Simulation summary

r2SCAN-D4/SMD//B3LYP-D4 predicts that the aqueous Ge–H oxidation reaction between CH3C(O)OOH and the Ge(GeH₃)F₂-H cluster model of Ge (multistep oxidation in 1 M etchant with 3 extra explicit solvent waters) (remark: this method missed its lab check; in ωB97M-V/SMD it lies below a neighboring minimum, so is no barrier from that side) has a ΔG_TS1 referenced to the separate reactants (Ge–O bond making and H transfer, T = 25 °C) of 23.2 kJ/mol.
binary-encounter-Bethe (BEB) theory on G0W0 levels//ωB97X-D3(BJ) gives gaseous SbFBr2 (name: dibromofluoroantimony) (remark: this method missed its lab check) a σ_max (total electron-impact ionization) of 13.4 Å².
DFT-HSE06 gives a Ga dangling bond (backed by three N) with Mg in place of the Ga near the interface of Si3N4 on the polar faces of Al0.25Ga0.75N (0.6 Å into the Al0.25Ga0.75N from interface 1, the metal face, (0001), of Al0.25Ga0.75N against Si3N4) (remark: one site in one model; a hybrid's energy for a metal is a doubtful reference; not checked against measurements) a passivation reaction energy (negative if exothermic) exchanging atoms with hcp Mg and α-Ga (Fermi level at mid-gap of Al0.25Ga0.75N) of -0.70 eV.
DFT-r2SCAN gives nitrogen substituting for oxygen in amorphous indium zinc oxide with In:Zn = 5:1 (3-fold O site, pre-defect bonds to In of 2.05/2.09/2.09 Å) (remark: a learned potential made the glass; not checked against measurements, and a related check on crystals missed; a single hole may be bound too weakly; one site in one model; may include the glass's own relaxation; includes a lasting rearrangement of the glass) a charge-state transition level (0/−1) under the CBM of 0.50 eV and a charge-state transition level (0/−1) referenced to the VBM of 0.24 eV.
DFT-r2SCAN predicts that the C interstitial in luzonite-type Ga₀.₇₅Al₀.₂₅As (alloy with an ordered atomic arrangement) has a QTAIM charge of the C atom with the defect in the +1 charge state of -1.44 e, a QTAIM charge of the C atom with the defect in the 0 charge state of -1.48 e and a QTAIM charge of the C atom with the defect in the -1 charge state of -1.49 e.
DFT-PBEsol gives the band of the bend of OH bonded to two Hf (the higher in wavenumber of 2 such; one mode per cell) at the reacting site before the step O-H* + AlMe3 → O-AlMe2* + CH4 on hydroxylated monoclinic HfO2(-111), with 2.3 terminal OH and 2.3 bridging OH per nm² (1.3 nm² cell) (remark: not checked against measurements) an IR intensity per cell with the field normal to the surface of 0.0 km/mol.
rev-vdW-DF2 with HSE06 band edges gives the K interstitial in GaSb (μ_i = μ_i(pure element) for every species) (remark: an unsure finite-size correction; a lower state may be missing; not checked against measurements) an energy of defect formation with the Fermi level at the gap centre of 1.23 eV and a lowest-formation-energy charge state at midgap of 1 e.
transition-state theory with Eckart tunneling on ωB97M-V//ωB97X-D3(BJ) gives the formation of Ir(CH₂CHCH₂)(C₂H₅)I(CO)₂ from Ir(CH₂CHCH₂)(CO)₂ and CH₃CH₂I by gas-phase oxidative addition (remark: this method missed its lab check on rates; may be far slower at low pressure; backside and radical paths weren't searched) a decadic logarithm of the reaction rate constant in cm³ per molecule per second at 100 °C in the high-pressure limit of -35.2, a decadic logarithm of the reaction rate constant in cm³ per molecule per second at 200 °C in the high-pressure limit of -31.0, a decadic logarithm of the reaction rate constant in cm³ per molecule per second at 300 °C in the high-pressure limit of -28.2 and a decadic logarithm of the reaction rate constant in cm³ per molecule per second at 400 °C in the high-pressure limit of -26.3.
DD-r2SCAN predicts that a substitutional N atom in diamond (C) (total magnetic moment 0 μB for q = +1 and 1 μB for q = 0) (remark: other motions may carry the capture; the carrier changes its orbital on the way; such barriers missed their lab check, and real ones can be far lower) has a ΔE_b for e⁻ capture (Marcus), initial charge state +1 of 0.11 eV and a Marcus barrier height for hole trapping at the defect with charge 0 of 0.75 eV.
DFT-HSE06 predicts that a complex of a B atom occupying a Si lattice site and a Mg atom occupying a Si lattice site in 4H-SiC (P6₃mc) (4H polytype, charge +1, spin 1, on the quasi-cubic site of Si and the quasi-cubic site of Si, about C1 symmetry, nucleus: Mg with 4 C at 2.15 to 2.29 Å, part of the defect, 2.15 Å from the atom with the most spin) has a site spin magnetisation (Voronoi-cell integration) of 0.087 electrons, a site-projected net spin of s character (PAW sphere) of -0.012 electrons, a PAW-sphere p spin population of the atom of 0.032 electrons and an atomic d spin population ρ_d (PAW sphere) of 0.013 electrons.
LC-ωPBE-D3(BJ)/SMD//B3LYP-D4 with no outer waters and a literature proton hydration energy predicts that the formation of neutral [Co(SO₄)(OH)(H₂O)₄] and H⁺ from the [Co(SO₄)(H₂O)₅]⁺ cation in water (ligand, in any protonation state: sulfate) (remark: the same calculation in ωB97M-V/SMD missed its lab check; the method's mean absolute error on like measurements is 4.1 log units) has an acid dissociation constant (pKa) at 25 °C of -0.2.
PBEsol ΔSCF on r2SCAN+rVV10 geometries gives a Cl atom (bonded to 3 Ir of the surface; one of 2 alike) of the adsorbed product of the step WCl4* → WCl3* + Cl* (earlier: WCl5 dissociates at its bond to Cl) on clean Ir(111) (surface coverage 0.98 nm⁻²) (remark: its lab check passed, but had no case like this; the product may have lower forms) an E_B(Cl 2p3/2) (E_F = 0, calibrated to one experimental line) of 198.74 eV.
r2SCAN on r2SCAN+rVV10 geometries predicts that one NH3 molecule in amorphous GeSe2 (at one cell's bottleneck, centred 2.56 Å from the nearest atom of the undisturbed glass, closest contact H to Se 2.45 Å) (remark: not checked against measurements; a learned potential made the glass; a lower path may be missing) has an activation energy for permeation, from the gas phase to the top of the easiest path through the glass of 0.39 eV and an activation energy for diffusion, from the most stable site to the top of the easiest path through the glass of 0.79 eV.
r2SCAN+rVV10 gives the etch step (*Si)SiF3 + H2O(g) → *SiH + SiF3(OH)(g) (H2O breaking the last Si-Si back bond; once the site has reacted with 2 F2) on Si(110) with a single fluorine atom chemisorbed on each first-layer silicon atom (lateral cell size: 1.25 nm²) (remark: this method missed its lab check on barriers; may include the relief of strain in an etched pit) a reverse barrier from the adsorbed products of 3.18 eV.
r2SCAN+rVV10 on rev-vdW-DF2 geometries predicts that an ordered monolayer of the alcohol C10H5F17O (R-OH → RO* + ½ H2, R = 1H,1H,2H,2H-perfluorodecyl) on clean Cu(111) (molecules packed at 2.6 per nm², 1 to a cell) (remark: not checked against measurements) has a grafting energy per molecule from the vapour onto the ungrafted surface (favourable when negative) of -1.10 eV and a WF of the uncoated surface of 4.97 eV.
LAK on r2SCAN geometries predicts that a Zn atom (bonded to 4 O; 2.78 Å from the defect) at an O vacancy (charge +2; the missing O was bonded to 1 In and 2 Zn; nearest metals In at 2.2 Å, Zn at 2.7 Å, Zn at 2.8 Å, Zn at 2.8 Å and Zn at 3.0 Å) in amorphous In-Ga-Zn oxide (In:Ga:Zn = 5:1:6) (remark: such values missed their lab check; a learned potential made the glass; includes a lasting rearrangement of the glass) has a ⁶⁷Zn NMR quadrupolar coupling parameter C_Q of -43.0 MHz.
B3LYP-D4/C-PCM gives the combined attack of H₃PO₄(aq) and H₃O⁺(aq) that cleaves the Si–N bond in silicon nitride modeled as the cluster Si(NH₂)(OH)₂-NHSiH₃ (3 extra explicit H2O, [preassociated etchant] = 1 M, associative mechanism) (remark: this method missed its lab check; probably overstates the barrier, as another protonated group would leave first; ωB97M-V's Si-N barriers are far below those from measured etch rates) a free energy difference at 25 °C between the two points that fix the ωB97M-V barrier (upper minus lower) of 13.3 kJ/mol.
DFT-r2SCAN gives hcp-Ru STGB (11-21)[1-100] with Hf solute (most energetically favourable site, 1 impurity atom per 0.84 nm²) a d_min(Hf-Ru) at the Hf solute of 2.61 Å, a Bader partial charge of the Hf impurity atom of 1.61 e, a m_Hirshfeld of the Hf solute of 0.00 Bohr magnetons and a Voronoi volume of the Hf solute of 14.7 Å^3.
r2SCAN+rVV10//rev-vdW-DF2 predicts that Al(CH3)2 adsorbed on Al-terminated θ-CuAl2(001) precovered with 2.2 Me-amd per nm² (1.83 nm² cell, Me-amd: N,N'-dimethylacetamidinate) (remark: the same calculation in rev-vdW-DF2 missed its lab check on clean surfaces; the layer has a lower arrangement that the search missed) has a formation energy (reference species: Al(s), CH₄(g), H₂(g)) of 0.61 eV.
DFT-HSE06 gives H interstitial close to the Si(001)/Al₂O₃ interface (0.8 Å on the a-Al₂O₃ side of interface 2, the lower (001) face of Si, +1 state bonded to 1 O, -1 state bonded to 1 Si) (remark: one site in one model; shallow levels aren't counted; its depth differs with its charge) a charge state of lowest formation energy with E_F at the silicon valence band edge of 1 e and a stable defect charge at the n-type limit of the Si gap (E_F = E_CBM) of -1 e.
r2SCAN+rVV10 predicts that a P42/mnm bct ZnO (100) film, free-standing, 6 cation layers (Miller indices referred to a 5.5 × 5.5 × 3.3 Å cell, 2×1 surface cell, 4 H₂O adsorbed per 36 Å² cell on each surface) (remark: not checked against measurements) has a mean d(M–OH) for surface OH bonded to 3 cations of 2.01 Å, an average Bader charge per surface OH group with 3 cation neighbors of -0.65 e, an average charge from Bader analysis for surface H₂O not attached to any cation of -0.01 e, an average metal–H₂O bond length of surface μ_1-H₂O of 2.03 Å and a mean Bader charge q_B of surface H₂O ligands bound to 1 metal centre of 0.01 e.
ωB97M-V//ωB97X-D3(BJ) predicts that Ga(CH₃)₂Cl + HCl → Ga(CH₃)Cl₂ + CH₄ (gas-phase protonolysis) has an Eckart tunneling correction factor for the highest transition state at 100 °C of 2.1, an Eckart tunneling correction factor for the highest transition state at 200 °C of 1.6, an Eckart tunneling correction factor for the highest transition state at 300 °C of 1.4 and an Eckart tunneling correction factor for the highest transition state at 400 °C of 1.2.
rev-vdW-DF2 predicts that O₃ adsorbed on Co(0001) precovered with 1 ML H in fcc hollows (coverage 1.19 per nm², reacted: split into O2H (with H from the surface, on Co) and O (on Co), 1 O-O bond opened) (remark: not checked against measurements; other products may be lower) has an E_ads for reactive adsorption from the gas phase (negative if exothermic) of -3.61 eV.
LAK ΔSCF on r2SCAN geometries gives an O atom (of a hydroxyl; neighbours Ga at 1.91 Å (which has 5 O), Ga at 1.98 Å (6 O); H at 0.968 Å; 0.97 Å from the defect) at interstitial H (charge -1; as a hydroxyl; nearest metals Ga at 2.4 Å, Ga at 2.6 Å, Ga at 2.8 Å, Ga at 2.8 Å and Ga at 2.9 Å) in amorphous Ga2O3 (remark: a learned potential made the glass; metals trap two of the electrons; without the cell's charged background, about 0.2 eV higher per unit of positive charge) a XPS chemical shift ΔE_b of the O 1s level relative to its mean in the defect-free film of 1.36 eV.
r2SCAN+rVV10 gives GaN(10-10) with 2.0 × 10¹⁴ NH₂ cm⁻² replaced by Cl, starting from one NH₂ per top Ga and one H per top N (in-plane supercell area: 0.99 nm2) a change in vacuum level on surface modification, aligned to the potential in the slab interior of 0.83 eV.
RPBE//r2SCAN+rVV10 gives a neutral S atom on C's site in adsorbate-free diamond(001)-2×1 (1.01 nm² simulation cell) (remark: r2SCAN+rVV10 missed its lab check; a carrier lies partly on the slab's underside; a structure isn't fully relaxed; its electronic state is in doubt; the reference's carrier lies at the surface, so it depends on that one's depth) a segregation energy from layer 9 to layer 2, negative if favorable of -5.59 eV.
BEEF-vdW on rev-vdW-DF2 geometries gives an ordered monolayer of the thiol C12H26S (R-SH → RS* + ½ H2, R = dodecyl) on clean Ni(111) (molecules packed at 4.81 per nm², 1 to a cell) (remark: not checked against measurements) a grafting energy per molecule from the vapour onto the ungrafted surface (favourable when negative) of -1.97 eV and a WF of the uncoated surface of 5.28 eV.
B2GP-PLYP-D3(BJ)//ωB97X-D3(BJ) predicts that the gas-phase dissociative ionization e⁻ + MgCp(OSiMe3) → Mg(OSiMe3)⁺ (rearranged) + Cp + 2 e⁻ (remark: not checked against measurements) has a reaction threshold energy from thermochemistry at 0 K of 10.65 eV.
HSE06 on r2SCAN geometries predicts that a Ga atom (bonded to 4 O; 3.92 Å from the defect) at interstitial H (charge -1; as a hydroxyl; nearest metals Ga at 2.5 Å, In at 2.7 Å, In at 2.9 Å, In at 2.9 Å and In at 3.0 Å) in amorphous oxide with a metal composition of In:Ga:Zn = 3:2:1 (remark: such values missed their lab check; a learned potential made the glass; it may ionize in a larger cell; metals trap two of the electrons, and in HSE06 such forms are almost never as stable as charge +1; includes a lasting rearrangement of the glass) has a ⁷¹Ga quadrupole coupling C_Q (eQV_zz/h) of -20.3 MHz.
r2SCAN+rVV10 predicts that the reaction Nb-O + CH3OH → Nb-OCH3 + H-O of one molecule with one Nb-O bond in amorphous Nb2O5 (at one 2.15 Å bond picked as typical, with the attacked Nb bonded to 6 O, and the leaving O to 3 Nb at angles of 118° and 131° to the bond) (remark: a learned potential made the glass; other bonds change too; the attacked bond doesn't fully break) has a ZPE of the transition state minus that of the free gas and the empty glass of 0.08 eV and a zero-point energy correction to the reaction energy (relative to the free gas and the empty glass) of 0.12 eV.
HSE06 on r2SCAN geometries predicts that an O atom (bonded to 2 In and 2 Zn; to 2 In and 1 Zn without the defect; 3.38 Å from the defect) at interstitial H (charge -1; as a hydroxyl; nearest metals Zn at 2.5 Å, Zn at 2.6 Å, Zn at 2.7 Å, Zn at 2.8 Å and Zn at 2.9 Å) in In-Zn-O in the amorphous phase (In:Zn at. ratio 1:2) (remark: such values missed their lab check; a learned potential made the glass; it may ionize in a larger cell; metals trap two of the electrons, and in HSE06 such forms are almost never as stable as charge +1; includes a lasting rearrangement of the glass) has a ¹⁷O quadrupole coupling C_Q (eQV_zz/h) of 2.15 MHz.
RPBE//rev-vdW-DF2 gives Al(N(CH3)2)Cl2 adsorbed on Al-terminated Ni2Al3(10-11) (remark: the same calculation in rev-vdW-DF2 missed its lab check) an adsorbate binding energy (negative = attractive) of -1.78 eV and a ΔE_form, energy zero set by solid Al and CH₄, NH₃, HCl and H₂ gases of -1.76 eV.